DFT results

Within DFT-HSE06, tin(IV) bromide (P2₁/c) is found to have a calculated minimum direct band gap of 3.65 eV, a calculated electronic band gap E_g with SOC included of 3.49 eV and a calculated min. direct gap (incl. SOC) of 3.49 eV.
Sr₃US₆ (R3̄c) was studied in DFT-HSE06, where its calculated minimum direct band gap equals 2.17 eV, its calculated electronic band gap E_g with SOC included equals 1.91 eV and its calculated min. direct gap (incl. SOC) equals 1.91 eV.
K₃TlU₂Se₆ (C2/m) was studied in DFT-HSE06, where its calculated minimum direct band gap equals 1.62 eV.
C₁₂H₁₀Cu₂N₄O₈ (P2₁/c) was studied in DFT-HSE06, where its calculated minimum direct band gap equals 3.43 eV.